Q: What does r²SCAN+rVV10 give for TlAtCl₄ (space group Fddd)?
A: The electron effective mass m* is 0.94 mₑ.

Task: estimate the r²SCAN+U result for Rb₃CeNb₂O₈ (space group P3̄m1).
Answer: electron effective mass m* 1.70 mₑ

Task: estimate the r²SCAN+rVV10 result for Cs₂KAsBr₆ (space group Fm3̄m).
Answer: electron effective mass m* 0.57 mₑ

Q: What does r2SCAN give for NaMg₂AlF₈ (space group Cmmm)?
A: The electron effective mass m* is 0.55 mₑ.

Task: estimate the r²SCAN+rVV10 result for Sr₄SbS₂ (space group Cmcm).
Answer: electron effective mass m* 0.39 mₑ

Q: What does r2SCAN give for Cs₂AgPdO₄ (space group Amm2)?
A: The electron effective mass m* is 12.00 mₑ.

Q: What does r²SCAN+rVV10 give for C9H18Cl4N3O2P3 (space group P-1)?
A: The electron effective mass m* is 4.80 mₑ.

Q: What does r2SCAN give for Cs₂Zr(AsO₄)₂ (space group P3̄)?
A: The electron effective mass m* is 0.75 mₑ.

Task: estimate the r²SCAN+rVV10 result for CaZnAsCl (space group R3̄m).
Answer: electron effective mass m* 0.17 mₑ

Task: estimate the r2SCAN result for Li₂TlHgF₈ (space group I4̄m2).
Answer: electron effective mass m* 13.00 mₑ

Q: What does r2SCAN give for Cu₃(TeO₃)Cl₃ (space group P1̄)?
A: The electron effective mass m* is 9.20 mₑ.

Q: What does r2SCAN give for CaCu3Ga2Ru2O12 (space group C2/m)?
A: The electron effective mass m* is 0.55 mₑ.